Calculated properties

polar Pca2₁ phase of Hf0.5Zr0.5O2 with 6.25 cat.% Ce, (111) film, +2% biaxial strain, one Hf15Zr15Ce2O64 SQS / r2SCAN+rVV10 / mean Bader charge of Ce 2.42 e / mean Bader charge of Hf 2.73 e / mean Bader charge of Zr 2.69 e / mean Bader charge of O -1.35 e
Ce-doped orthorhombic Pbcn HfO2 with 6.25% of cation sites doped, coherent with the (111) plane of the polar phase at +3% biaxial strain, in its own most stable orientation, one SQS supercell (Hf30Ce2O64) / r2SCAN+rVV10 / mean Bader charge of Ce 2.44 e / mean Bader charge of Hf 2.74 e / mean Bader charge of O -1.36 e